First-principles data

Crystal & Space group & Method & Result \\
\hline
HfZrPd$_{2}$Cu$_{2}$In$_{2}$ & #115 & r2SCAN meta-GGA & 400–700 nm absorption cross section per volume of a sphere in water in the small-particle limit 16 μm²/μm³; 700–1350 nm absorption cross section per volume of a sphere in water in the small-particle limit 5.4 μm²/μm³ \\
Rb$_{3}$PrTm$_{2}$Te$_{6}$ (rubidium praseodymium thulium telluride) & #12 & r²SCAN+rVV10 & volume 37.0 Å³ per atom \\
Li$_{2}$LaNpF$_{8}$ (lithium lanthanum neptunium fluoride) & #82 & r2SCAN meta-GGA & theoretical smallest direct band-gap energy E$_{g}$,dir 2.06 eV; theoretical band gap with SOC 1.87 eV \\
Tl$_{5}$Te$_{2}$Cl & #140 & r²SCAN+rVV10 & electron DOS mass m$_{de}$ 0.29 mₑ; effective conduction band density of states (300 K) 3.9e+18 per cm³; energy difference between the first and second conduction bands 0.69 eV; hole effective mass 0.23 mₑ; hole DOS mass m$_{dh}$ 0.22 mₑ; effective valence band density of states (300 K) 2.6e+18 per cm³ \\
Ba2YO3F & P4/nmm & r2SCAN meta-GGA & bulk elastic modulus 83 GPa \\
Mg-Co-Ru-Sn compound MgCoRuSn & #216 & r2SCAN meta-GGA & bulk elastic modulus 136 GPa \\
Ra$_{2}$PbO$_{4}$ (radium lead oxide) & #139 & r2SCAN meta-GGA & minimum lead–oxygen bond distance d$_{min}$ 2.16 Å; minimum radium–oxygen bond distance d$_{min}$ 2.70 Å \\
VSe$_{2}$ (vanadium(IV) selenide) & #12 & r²SCAN+rVV10 & vanadium 3d density of states at the Fermi energy per eV per vanadium atom 0.93; selenium 4p density of states at the Fermi energy per eV per selenium atom 0.18 \\